Simulation summary

## BaMg2AsBi [P3m1]
DFT-PBEsol results
Debye characteristic temperature from elastic data: 242.9 K

## Sn₃Pb₂HgTe₆ [C2/m]
DFT-PBEsol results
calculated energy gap: 0.00 eV

## GaScY [P4/nmm]
DFT (LDA) results
V/N: 22.3 Å^3/atom

## ZrS [P4/nmm], biaxial ε∥ = -0.8%, (110) plane
DFT-r2SCAN results
remark: doubtful
average Fermi velocity: 4.844 10⁵ m/s

## CuAl2-type NiTa₂ [I4/mcm], biaxial ε∥ = +1.5%, (001) plane
PET-MAD-S 1.6 (machine-learned potential) results
lowest zone-center optical phonon frequency (negative if imaginary): 102.3 cm-1

## Sr₂Ge₄Sb₃As [Cm]
LAK results
remark: doubtful: it includes the strain energy of another functional's geometry
formation energy per atom: -0.23 eV per atom

## rock-salt HfC [Fm-3m], +3% biaxial strain in the (111) plane, other dimensions held
DFT-HSE06 results
density of states within about 0.2 eV of the Fermi energy: 0.102 states/eV per atom
strain energy Es: 41.02 meV/atom
mean in-plane stress σ∥ (positive = tensile): 16.55 GPa

## Ti₂N [P3̄m1], shear strain of +1.2% between the [112̄0] and [11̄00] directions
DFT-PBEsol results
lowest zone-center optical phonon frequency (negative if imaginary): 194.5 cm-1